Compound & Functional & Remark & Result \\
\hline
reaction TiCpCl* → TiCl* + (Cp)* on Si-terminated C49-TiSi2(021) (axes a < c < b) & harmonic transition-state theory on RPBE//rev-vdW-DF2 & the barrier may be far too high, as the path may not begin at the reactant's lowest pose; DFT didn't follow the whole path & log₁₀(k_−1/s⁻¹), reverse step, per site with θ = 1 for each reacting adsorbate, T = 300 °C 10.7 \\
the reaction Mo(C2H5)I3* + H* → MoI3* + C2H6* on Mo(110) & harmonic transition-state theory on r2SCAN+rVV10//rev-vdW-DF2 & the same calculation in rev-vdW-DF2 missed its lab check on barriers; a bond is so stretched that an adsorbate may be little more than its pieces; further bonds break past the saddle & log₁₀(k_−1/s⁻¹), reverse step, per site with θ = 1 for each reacting adsorbate, T = 300 °C 7.0 \\
SiBr$_{3}$I* dissociation to SiBr$_{3}$* + I* over the hexagonal MoSi$_{2}$(10-11) surface with Si termination & harmonic transition-state theory on RPBE//rev-vdW-DF2 & the surface itself rearranges & log₁₀(k_−1/s⁻¹), reverse step, per site with θ = 1 for each reacting adsorbate, T = 300 °C 4.4; log10 of the reactive sticking probability at 300 °C -11.6 \\